[hybrid DFT (HSE06)] tetragonal Ti2PtNi2 in P4/mbm, no. 127, (100)-oriented surface, 13.4 Å thick film (remark: doubtful: it includes the strain energy of another functional's geometry): specific surface energy = 2.45 J/m²
[DFT-PBEsol] Sr2Zr3O8 in C2/m, S substituting for O (site 1 of 3), 1 in 16: substitution energy = 2.84 eV
[hybrid DFT (HSE06)] Y4Sc3 in I4/mmm: near-Fermi-level density of states (DOS, window half-width ≈ 0.2 eV) = 1.468 states/eV per atom
[DFT-PBEsol] monoclinic La2FeCo3As2N2 in Cm, no. 8: mean nearest-neighbor distance dNN(Co) = 1.822 Å, mean nearest-neighbor distance dNN(Fe) = 1.765 Å
[hybrid DFT (HSE06)] Cd6MgZnS8 in Pm: computed E_gap = 2.44 eV
[hybrid DFT (HSE06)] Mg2Zn3Se4Te in Cm: computed E_gap = 1.53 eV
[DFT (r2SCAN)] hexagonal Y6GaAs2 in P-62m, no. 189, (10-10)-oriented surface, 20.3 Å thick film: near-Fermi-level density of states (DOS, window half-width ≈ 0.2 eV) = 1.093 states/eV per atom
[BEEF-vdW] orthorhombic Cr2WMoC4 in Pmm2, no. 25, Co_Cr (site 2 of 2), sublattice concentration 1/8: near-Fermi-level density of states (DOS, window half-width ≈ 0.4 eV) = 0.356 states/eV per atom
[hybrid DFT (HSE06)] Mn2GeO4, (010) film, about 14 Å thick, with Mg for the outermost Mn: highest spin moment of any atom = 4.344 μB
[DFT (r2SCAN)] triclinic ScAu3O6 in P-1, no. 2: cell parameter a = 4.366 Å, b-axis lattice constant = 5.727 Å, lattice constant c = 5.833 Å
[DFT-PBEsol] HgTl4S2 in P-1, (100) surface, 15.5 Å film: specific surface energy = 0.21 J/m²
[EV93] La4YIn5 in P4/mmm, (110) surface, 10.8 Å film: WF = 2.61 eV
[rVV10] SrZnC2N4 in P21/m, neutral Sr vacancy, 32-atom cell, from the pure elements (remark: doubtful: it includes the strain energy of another functional's geometry): ΔEf = 7.84 eV
[hybrid DFT (HSE06)] wolframite-type ScTaO4 in P2/c, Hf substituting for Ta, 1 in 4 (remark: doubtful: it includes the strain energy of another functional's geometry): substitution energy = 1.65 eV
[hybrid DFT (HSE06)] orthorhombic KAuSe in Cmcm, no. 63, (010)-oriented surface, 4.1 Å thick film: ionisation energy = 4.30 eV
[hybrid DFT (HSE06)] tetragonal Ta2NbW5 in I4/mmm, no. 139, (100)-oriented surface, 9.0 Å thick film (remark: doubtful: it includes the strain energy of another functional's geometry): specific surface energy = 3.33 J/m²